| formula | symmetry | case | method | remark | electron affinity [eV] |
|---|---|---|---|---|---|
| michenerite (BiPdTe) | - | (001) face, t_film = 6.6 Å | GGA-PBEsol | - | 4.35 |
| ordered W0.5Mo0.5S1.5Se0.5 | Pmc2_1 | sheet, 3 monolayers | HSE06+D3 | doubtful | 4.72 |
| HBiSe2O6 | Cc | sheet, 1 layer | HSE06+D3 | doubtful | 1.82 |
| InAgSeTe(010) | Cc | t_film = 8.8 Å | TASK | - | 3.70 |
| SrCuAs | P-6m2 | (11-20) surface, 8.3 Å film | GGA-PBEsol | - | 3.06 |
| CuGeNO | Pmc21 | (010) surface, 20.2 Å film | GGA-PBEsol | - | 5.08 |
| GeTe | - | Se substituting for Te in a sheet, 11.1% Se | HSE | doubtful | 3.55 |
| OsSr2H6(110) | Fm-3m | t_film = 8.0 Å | TASK | - | 0.49 |